First-principles data

Sm₅AgS₈ (100) surface [I-4] | the study of adsorption in HSE06+D4 (starting from PBEsol's structures) | CO adsorption energy (HSE06+D4): -0.53 eV